crystal & space group & method & electron effective mass m* [m0] \\
\hline
LaCuO$_{2}$ & P6$_{3}$/mmc & DFT (r2SCAN) & 0.86 \\
Rb$_{2}$LiAgThO$_{4}$ & Cm & DFT (LDA) & 0.69 \\
KRhSe$_{2}$ & R$\bar{3}$m & DFT-PBEsol & 0.28 \\
Ti$_{2}$CN$_{4}$ & P$\bar{3}$m1 & vdW-DF & 1.20 \\
LaLu$_{3}$O$_{4}$F$_{4}$ & Imm2 & DFT (r2SCAN) & 0.94 \\
Sr$_{2}$Zn$_{2}$O$_{2}$SeTe & P3m1 & DFT (r2SCAN) & 0.22 \\
Sr2PdH4 & I4/mmm & LMBJ & 0.49 \\
K$_{3}$SbTe$_{3}$ & R3m & hybrid DFT (HSE06) & 0.62 \\